DFT results

Compound, Space group, Case, Functional, Remark, Result, observed
rhombohedral Ga7Te10, #155, "zirconium-on-gallium substitution (site 1 of 3), substituted fraction x = 1/14", B3LYP, -, net spin moment of the cell 1 μB; largest spin moment on one atom 0.624 μB, -
tetragonal Sc5CN4, #87, -, TM, -, density of states within about 0.4 eV of the Fermi level 0.292 states/eV per atom, -
(10-10)-oriented hexagonal FePt5 surface, #189, 4.1 Å thick, LDA, doubtful: it includes the strain energy of another functional's geometry, surface energy 2.78 J/m², -
(11-20)-oriented rhombohedral La5NS4 surface, #166, 6.0 Å thick, HSE06, doubtful: it includes the strain energy of another functional's geometry, surface energy 1.04 J/m², -
tetragonal Zr4PtAg, #123, -, PBEsol, -, bulk modulus 130 GPa, -
hexagonal Hf2S (dihafnium sulfide), #194, -, HSE12s, -, density of states within about 0.4 eV of the Fermi level 0.349 states/eV per atom, -
LiBC, P63/mmc, -, r2SCAN, -, calculated widest gap near the Fermi level 1.089 eV; calculated gap between filled and empty levels 1.089 eV, -
(100)-oriented tetragonal SnGeSi4 surface, #119, H-capped slab of thickness 6.0 Å, r2SCAN, -, surface energy relative to the bulk and H2 molecules 0.196 J/m², -
(0001)-oriented hexagonal PtCu3 surface, #194, 8.4 Å thick, r2SCAN, -, surface energy 1.58 J/m², -
(100)-oriented tetragonal NdRu2Ge2 surface, #139, 6.3 Å thick, PBEsol, -, surface energy 2.07 J/m², -
cubic Fr2NaTlF6, #225, -, r2SCAN, -, lattice constant a 9.105 Å, -
(010)-oriented monoclinic In2Au2Sn surface, #11, 4.7 Å thick, LDA, -, calculated band gap 0.00 eV, -
tetragonal LuCuAs2, #129, -, rev-vdW-DF2, -, calculated band gap 0.00 eV, -
(11-20)-oriented rhombohedral Fr2HCl surface, #166, 14.2 Å thick, HSE06, -, ionization potential 4.03 eV, -
(10-11)-oriented hexagonal TaCo6Ge6 surface, #191, 7.5 Å thick, HSE06, doubtful: it includes the strain energy of another functional's geometry, surface energy 1.84 J/m², -
(010)-oriented monoclinic MgHgZnTe3 surface, #8, 4.5 Å thick, BEEF-vdW, -, calculated smallest direct gap 2.000 eV, -
monoclinic LaAl3O6, #15, "strontium-on-lanthanum substitution, substituted fraction x = 1/4", PBEsol, -, net spin moment of the cell 0.997 μB; largest spin moment on one atom 0.260 μB, -
tetragonal AcOBr (actinium oxybromide), #129, "(100) facet, 10.7 Å thick", HSE06, -, electron affinity 1.39 eV, -
(001)-oriented tetragonal MnAlSi surface, #129, 11.4 Å thick, LDA, doubtful: it includes the strain energy of another functional's geometry, surface energy 1.94 J/m², -
tetragonal HfCo8, #139, "iridium-on-cobalt substitution (next to 10 Co and 2 Hf), substituted fraction x = 1/24", r2SCAN, -, substitution energy -0.40 eV, -
Sr2IrAuIn4, Amm2, "(010) surface, 6.7 Å film", PBEsol, -, work function 3.37 eV, -
scheelite-type calcium molybdenum oxide, #88, -, rev-vdW-DF2, doubtful: it includes the strain energy of another functional's geometry, formation energy -2.77 eV per atom, "formation enthalpy = -1541.4 kJ/mol (single crystal, 298 K)"
LuAu3, -, "(100) film, about 7 Å thick, with Pd for the outermost Au", HSE06, -, calculated band gap 0.00 eV, -
monoclinic Ag2Te2Se, #12, -, r2SCAN, -, density of states within about 0.2 eV of the Fermi level 0.518 states/eV per atom, -
PdZrSb2, -, "(100) film, about 8 Å thick (on the ordered crystal's own axes)", mBEEF, -, calculated band gap 0.00 eV, -
(100)-oriented tetragonal Ni8Sb surface, #139, 11.3 Å thick, PBEsol, -, surface energy 2.48 J/m², -
hexagonal Ti2MoAlC2, #186, -, r²SCAN+SOC, -, density of states within about 0.4 eV of the Fermi level 0.340 states/eV per atom, -
tetragonal Cr2Co5Ir, #139, -, BLYP, -, net magnetic moment 0.14 μB per atom, -
trigonal Nb3WMn8, #156, "neutral manganese-on-niobium antisite (next to 12 Mn, 3 Nb and 1 W), 36-atom supercell, elemental reference states", r²SCAN+rVV10, doubtful, formation energy -2.49 eV, -
FrLuS2, -, "(11-20) film, about 8 Å thick (on the ordered crystal's own axes), with Rb for the outermost Fr", HISS, -, ionization potential 5.29 eV, -
Rb2NaMgF6, I4/mmm, "Ba substituting for Rb, 1 in 6", BEEF-vdW, doubtful: it includes the strain energy of another functional's geometry, substitution energy -6.27 eV, -
Ir2Cu2SO5, Cm, -, r2SCAN, -, calculated band gap 0.00 eV, -